First-principles data

compound, space group, system, method, remark, result
"Sc/V co-substituted ZrO2 (monoclinic, P21/c) with cation fractions of 3.12% and 3.12%, respectively", -, "unstressed, disorder represented by a single Zr30ScVO64 quasirandom cell", HSE06 hybrid DFT, not checked against measurements, calculated band gap (counting any defect levels) 3.45 eV
Ir(111) slab with a p(2×2) array of O adatoms in threefold fcc positions (¼ monolayer), -, "surface Ir atom (bonded to 9 Ir, and to Cl of the adsorbate; 1.2 Å below the adsorbate-free surface's top heavy atom; one of 2 alike) beside intact adsorbed ZrCl4, at a coverage of 0.98/nm²", RPBE ΔSCF on r²SCAN+rVV10 geometries, "its lab check passed, but had no case like this", "core-level Ir 4f7/2 binding energy (from the Fermi level, calibrated to one measured line) 60.47 eV; core-level Ir 4f7/2 binding-energy shift (relative to the substrate's own line) -0.34 eV"
amorphous oxide with a metal composition of In:Ga:Zn = 2:3:1, -, "O atom (neighbours Ga at 1.90 Å (which has 4 O), Ga at 1.93 Å (3 O), Zn at 2.12 Å (5 O), In at 2.48 Å (6 O); 2.84 Å from the defect) at an O vacancy (charge +1; the missing O was bonded to 1 In and 2 Ga; nearest metals Ga at 1.7 Å, In at 2.1 Å, Ga at 2.6 Å, Ga at 2.6 Å and Ga at 3.4 Å)", LAK on r²SCAN geometries, a learned potential made the glass; this form is never the stable one in HSE06, net s spin on the atom (in its PAW sphere) 0.009 electrons; net p spin on the atom (in its PAW sphere) 0.075 electrons
Ru(CH3C(CH)C(CH2)CH3)(CO)3 on Ru(0001), -, -, rev-vdW-DF2, -, net Bader charge on the adsorbate -0.98 e; work function change on adsorption (one adsorbate per 1.59 nm²) -0.27 eV; highest harmonic wavenumber of the adsorbate 3063 cm-1
diamond cubic elemental silicon, Fd-3m, "substitutional Pt impurity (Pt_{Si}), energetically preferred configuration in each charge state", r2SCAN meta-GGA, -, "relaxation volume (charge +2, Fermi level at the valence band top) -0.6 Å³; relaxation volume (charge +2, Fermi level at the conduction band bottom) -6.3 Å³; slope of the formation energy with tensile biaxial strain in the (001) plane (charge +2, Fermi level at the valence band top) 5 meV/%; slope of the formation energy with tensile strain under uniaxial stress along [110] (charge +2, Fermi level at the valence band top) 2 meV/%"
gas-phase dissociative electron attachment e⁻ + Ru(CNMe) → Ru + CNMe⁻ (as loosely held pieces), -, CNMe: methyl isocyanide, ωB97M-V//ωB97X-D3(BJ), not checked against measurements; an atom's spin-orbit lowering may be too small, thermochemical threshold energy at 0 K 1.97 eV
Cr monomer on bare TiN(100), -, -, RPBE, the same calculation in r2SCAN+rVV10 missed its lab check on metal adatoms; the program warned about an electronic state, adsorption energy from the free atom (negative if bound) -0.893 eV
amorphous oxide with a metal composition of In:Ga:Zn = 3:1:1, -, "In atom (bonded to 5 O; to 4 O without the defect; 3.33 Å from the defect) at interstitial H (charge -1; as H on metal; nearest metals Zn at 1.7 Å, In at 1.9 Å, In at 3.0 Å, In at 3.3 Å and Ga at 3.4 Å)", LAK on r²SCAN geometries, "such values missed their lab check, which had only other elements; a learned potential made the glass; usually not the lowest form at this charge", quadrupole coupling C_Q of ¹¹⁵In 256 MHz
chain-C6 adsorbed on Ru/Si-terminated CsCl-type RuSi(110), -, chain-C6: a chain of bare carbon atoms, rev-vdW-DF2, -, shortest bond from adsorbate C to surface Si 1.88 Å; shortest bond from adsorbate C to surface Ru 2.16 Å; longest C-C bond length within the adsorbate 1.35 Å
rhombohedrally stacked bilayer WSi2N4 (AbBcBbA–BcCaCcB), -, "stacking read from the bottom up, capitals denote anions, electrostatically doped in a symmetric double-gate geometry, carrier temperature 300 K, ions clamped", r²SCAN+rVV10, not checked against measurements, share of the carriers on layer 1 from the bottom with 3×10¹³ holes per cm² 0.59; share of the carriers on layer 2 from the bottom with 3×10¹³ holes per cm² 0.41; share of the carriers on layer 1 from the bottom with 1×10¹³ holes per cm² 0.72; share of the carriers on layer 2 from the bottom with 1×10¹³ holes per cm² 0.28; share of the carriers on layer 1 from the bottom with 0.3×10¹³ holes per cm² 0.86; share of the carriers on layer 2 from the bottom with 0.3×10¹³ holes per cm² 0.14
the aqueous cleavage of the Si-O bond of Si(OH)3-OSi(OH)3 (a cluster model of SiO2) by OH⁻, -, "1 further explicit water, etchant at 1 mol/L, associative path", B3LYP-D4/C-PCM, "this method missed its lab check; with so few waters the separated reactants lie too high, so the etchant seems too reactive", Gibbs energy rise at 25 °C (between the two points that set ωB97M-V's barrier) 68.0 kJ/mol
Ba7Al13, P-3m1, r2SCAN structure, r²SCAN + Boltzmann transport with a constant mean free path, this method missed its lab check; a component's sign depends on the scattering that is assumed; so anisotropic that a polycrystal's value can lie far from the mean, ordinary weak-field Hall coefficient at 295 K (negative if electron-like) (field along a) 8.56 ×10⁻¹⁰ m³/C; ordinary weak-field Hall coefficient at 295 K (negative if electron-like) (field along c) 1.70 ×10⁻¹⁰ m³/C; ordinary weak-field Hall coefficient at 295 K (negative if electron-like) (averaged over directions) 6.28 ×10⁻¹⁰ m³/C
"1,2,4-triazole adsorbed on amorphous SiO2 with 4.1 F per nm²", -, "not dissociated, surface concentration 0.69E14 cm-2", rev-vdW-DF2//r²SCAN+rVV10, "not checked against measurements; one small patch, and a learned potential made the glass; the surface is metastable, as it has a lower form", adsorption energy (negative if bound) -0.58 eV
α-aluminum(III) oxide, R-3c, "substitutional Sb impurity at the Al site (Sb_{Al}), total magnetic moment 0 μB for q = +2 and 1 μB for q = +1", HISS, one charge is never the lowest (negative U); such values missed their lab check, vertical emission energy if radiative (electron capture at charge +2) 2.05 eV; vertical photoionization energy (electron release from charge +1) 6.27 eV; vertical emission energy if radiative (hole capture at charge +1) 3.17 eV; vertical photoionization energy (hole release from charge +2) 7.40 eV
subsurface interstitial Cl under the Ni/Si-terminated NiSi(111) surface, -, "axes b < a < c, 1.3 Cl atoms/nm², most stable site 2.15 to 4.3 Å deep", rev-vdW-DF2, "a whole plane shifted sideways, so it may depend on the slab's size; metastable, as a structure with a displaced host atom lies over 1 eV lower", height of Cl above the clean surface's top atoms -2.25 Å; distance from Cl to the nearest Ni 2.08 Å; distance from Cl to the nearest Si 2.37 Å; Bader charge of Cl -0.67 e
interstitial oxygen in amorphous indium gallium zinc oxide (In:Ga:Zn = 1:1:4), -, average over sites, HSE06 (relaxed in HSE06), "a learned potential made the glass; not checked against measurements, and a related check on crystals missed", effective correlation energy U -0.71 eV
amorphous indium-zinc oxide (1:1 In:Zn), -, "In atom (bonded to 6 O; 3.90 Å from the defect) at interstitial H (charge -1; as H on metal; nearest metals In at 1.7 Å, In at 1.9 Å, In at 2.7 Å, In at 2.8 Å and In at 3.4 Å)", r2SCAN meta-GGA, "such values missed their lab check, which had only other elements; a learned potential made the glass; usually not the lowest form at this charge", quadrupole coupling C_Q of ¹¹⁵In -179 MHz; field-gradient asymmetry η 0.33
amorphous oxide with a metal composition of In:Ga:Zn = 2:2:1, -, "O atom (bonded to 1 In and 2 Ga at 1.88 to 2.16 Å), defect-free quenched configuration #8", LAK on r²SCAN geometries, such values missed their lab check; a learned potential made the glass, quadrupole coupling C_Q of ¹⁷O 4.41 MHz
Al(Me-amd)(C2H5)2 adsorbed on Al-terminated RuAl(100), -, "Me-amd: N,N'-dimethylacetamidinate", optB88-vdW//rev-vdW-DF2, the same calculation in rev-vdW-DF2 missed its lab check on binding energies, harmonic free energy of adsorption at 10 Pa (200 °C) -0.17 eV; harmonic free energy of adsorption at 10 Pa (300 °C) 0.19 eV; harmonic free energy of adsorption at 10 Pa (400 °C) 0.56 eV
otherwise H-terminated Ge(111), -, "reaction Br* + H* → HBr(g) (recombinative desorption) at two neighbouring top atoms (Ge-Br and Ge-H), slab model with a 1.25 nm² lateral cell", rev-vdW-DF2//r²SCAN+rVV10, r2SCAN+rVV10 missed its lab check on barriers; no saddle was found, activation barrier 2.13 eV
wurtzite aluminium nitride, -, "pair made of a substitutional Be impurity at the Al site and an Al vacancy (Be_{Al}–V_{Al}), total magnetic moment 0 μB for q = -2 and 1 μB for q = -3", r2SCAN meta-GGA, "the spin is unsure; may be a broken-symmetry spin state; the pair isn't bound at some charges; such barriers missed their lab check, and real ones can be far lower", classical capture barrier from the configuration-coordinate curves (electron capture at charge -2) 2.24 eV; Marcus capture barrier (electron capture at charge -2) 1.68 eV
reaction Al(N(CH3)2)(EtCp)* → Al(N(CH3)2)* + (EtCp)* on Al/Ni-terminated NiAl(110), -, -, harmonic transition-state theory on r²SCAN+rVV10//rev-vdW-DF2, "the same calculation in rev-vdW-DF2 missed its lab check on barriers; no saddle, as the path falls straight to the products", "log10 of the forward rate constant in s⁻¹ (200 °C) 3.1; log10 of the forward rate constant in s⁻¹ (300 °C) 4.9; log10 of the forward rate constant in s⁻¹ (400 °C) 6.2; log10 of the backward rate constant in s⁻¹ (300 °C, per site at unit coverages) 8.3"
amorphous InGaZnO4 of low density (5.53 g/cm³), -, "Ga atom (bonded to 4 O; 2.79 Å from the defect) at interstitial H (charge -1; as H on metal; nearest metals Zn at 1.8 Å, In at 1.9 Å, Zn at 2.5 Å, Ga at 2.8 Å and In at 3.1 Å)", r2SCAN meta-GGA, "not checked against measurements; a learned potential made the glass; usually not the lowest form at this charge; without the cell's charged background, about 0.2 eV higher per unit of positive charge; with the core hole its sign may differ", initial-state Ga 1s binding-energy shift (relative to its element's mean in the defect-free film) -0.24 eV; initial-state Ga 1s binding-energy shift (relative to the same atom without the defect) -0.21 eV
bare W(110) surface, -, "reaction AlMe2(OiPr) → AlC4H10O* + CH3* (AlMe2(OiPr) = isopropoxodimethylaluminium) at a full inhibitor layer of bis(dimethylamino)dimethylsilane (bound by SiMe2(NMe2)2 → SiC4H12N* + C2H6N*; 1.3 per nm²), less one molecule per cell,, lateral cell area 1.48 nm², under 10 Pa of gas", transition-state theory on optB88-vdW//r²SCAN+rVV10, "not checked against measurements; the product can fall back, so it assumes a further step that takes 1 s; with estimated vibrations", "log10 of the net rate per site in s⁻¹, ignoring competing reactions (150 °C) 2.2; log10 of the net rate per site in s⁻¹, ignoring competing reactions (250 °C) 1.7; log10 of the net rate per site in s⁻¹, ignoring competing reactions (350 °C) 1.5"